DFT results

formula	symmetry	case	functional	remark	result
tetragonal Ba₂MgGa₄Al₃	P4̄m2, #115	neutral Mg_Ba, pure-element reservoirs, 30-atom supercell	HSE	doubtful: it includes the strain energy of another functional's geometry	defect formation enthalpy ΔH_f 2.50 eV
(1 0 0) orthorhombic PtGeS surface	Pca2₁, #29	5.9 Å thick film	N12-SX	-	ionisation energy 6.07 eV
PdAu2	R-3m	(11-20) surface, 4.3 Å film	PET-MAD-S 1.6 (machine-learned potential)	-	surface energy per unit area 1.34 J m-2
HfTi2SiO8	P2	neutral Ti vacancy (site 1 of 2), 24-atom cell, from the pure elements	HSE	doubtful: it includes the strain energy of another functional's geometry	defect formation enthalpy ΔH_f 15.44 eV
tetragonal Ag₂CdGeTe₄	I4̄, #82	-	LDA	doubtful: it includes the strain energy of another functional's geometry	formation energy -0.05 eV atom⁻¹
SrInN	-	(100)-cut slab, thickness: approx. 10 Å, indexing: ordered cell, substitution: Tl for outermost In	r²SCAN	-	DOS within ~0.2 eV of E_F 0.282 states/eV per atom
monoclinic Ca₄FeNi₂C₅	C2/m, #12	-	PET-OMat-S (machine-learned potential)	not the ground state	bulk elastic modulus 75 GPa
trigonal Ru₄IrNi₂	P3m1, #156	Pt_Ru (site 5 of 8), 4.17% Pt doping	LDA	-	DOS within ~0.4 eV of E_F 1.173 states/eV per atom
(1 0 0) orthorhombic AgInS₂ surface	Pmn2₁, #31	10.3 Å thick film	PBEsol+D3(BJ)	-	E_vac − E_CBM 4.76 eV
Cs2GeSeTe	P21/m	(010) surface, 8.8 Å film	MGGAC	-	E_vac − E_CBM 1.88 eV
monoclinic CdZnSiO₄	Cm, #8	neutral V_Zn (6-fold site), pure-element reservoirs, 28-atom supercell	BLYP+D3	doubtful: it includes the strain energy of another functional's geometry	defect formation enthalpy ΔH_f 4.96 eV
monoclinic NbMo₂Al₁₂	Cm, #8	-	WC	-	calculated energy gap 0.00 eV
rhombohedral Ga₄Al₂N₃P₃	R3, #146	neutral N_P (site 3 of 3), 24 atoms per supercell	GGA-PBEsol	-	calculated gap between the highest occupied and lowest unoccupied levels 0.000 eV
(1 0 0) tetragonal Na₃AuO₂ surface	P4₂/mnm, #136	9.7 Å thick film	GGA-PBEsol	-	ionisation energy 3.52 eV
Ti2TaNbC2	P3m1	Hf substituting for Ta (site 1 of 2), 25% Hf	r²SCAN	-	DOS within ~0.4 eV of E_F 0.703 states/eV per atom
monoclinic Zn₇Al	C2/m, #12	-	OFR2	-	DOS within ~0.4 eV of E_F 0.327 states/eV per atom
tetragonal MnSn₄Te₄Se	I4, #79	-	HSE	doubtful: it includes the strain energy of another functional's geometry	mixing enthalpy with respect to I4 MnSn₄Te₅ and I4 MnSn₄Se₅ -0.985 meV/atom
orthorhombic BeSiN₂	Pna2₁, #33	Bi_Si, site fraction 1/16	HSE	-	calculated largest energy gap near the Fermi level 2.622 eV; calculated gap between the highest occupied and lowest unoccupied levels 1.394 eV; cell spin magnetic moment 1 μB; largest single-site spin moment (m_max) 0.196 μB
(112̄0) rhombohedral BaVF₆ surface	R3̄m, #166	3.7 Å thick film	r²SCAN	-	largest single-site spin moment (m_max) 0.836 μB
tetragonal HfNb₄N₅	I4/m, #87	-	HSE	-	calculated energy gap 0.00 eV
InGa2As3	P31m	Sb substituting for As (next to 4 Ga), 1 in 18	GGA-PBEsol	-	calculated gap between the highest occupied and lowest unoccupied levels 0.000 eV
(1 1 0) cubic Fr₂ScInCl₆ surface	Fm3̄m, #225	15.4 Å thick film	MS0	-	E_vac − E_CBM 2.70 eV
KCl2	C2/m	(010) surface, 8.6 Å film	r²SCAN	-	calculated energy gap 2.10 eV
(1 0 0) tetragonal Pd₅Au₂Te surface	I4/mmm, #139	8.1 Å thick film	GGA-PBEsol	-	E_vac − E_F 5.04 eV
cubic Rh₃Sn	Pm3̄m, #221	Sb_Sn, site fraction 1/8	HSE	-	DOS within ~0.4 eV of E_F 0.557 states/eV per atom
monoclinic ordered PbS₀.₆₂₅Se₀.₁₂₅Te₀.₂₅	P2/m, #10	neutral Pb_S (site 3 of 3), pure-element reservoirs, 32-atom supercell	r²SCAN	-	defect formation enthalpy ΔH_f 3.03 eV
CoNi2Cu2	P-3m1	-	HSE	doubtful: the cells may be in different spin or electronic states, so their differences needn't come from the stated change	DOS within ~0.2 eV of E_F 0.443 states/eV per atom; spin polarization around the Fermi energy -48.93 %; largest single-site spin moment (m_max) 2.152 μB
RuRh4Pt7	P-3m1	Pd substituting for Rh (site 1 of 2), 25% Pd	optB88-vdW	-	DOS within ~0.4 eV of E_F 1.512 states/eV per atom
(0 1 0) monoclinic ordered Ga₀.₅Al₀.₅P₀.₅Sb₀.₅ surface	Cm, #8	10.2 Å thick film	HSE	-	E_vac − E_CBM 3.77 eV
(101̄0) hexagonal Sc₃Ga₄Ge₂ surface	P6̄2m, #189	11.9 Å thick film	HSE	doubtful: it includes the strain energy of another functional's geometry	surface energy per unit area 0.93 J m-2
tetragonal Cu₆InO₈	I4/mmm, #139	S_O, site fraction 1/16	r²SCAN	-	DOS within ~0.4 eV of E_F 0.434 states/eV per atom
(101̄0) hexagonal HfZr₂ surface	P6/mmm, #191	17.1 Å thick film	SevenNet-0 (machine-learned potential)	-	surface energy per unit area 1.45 J m-2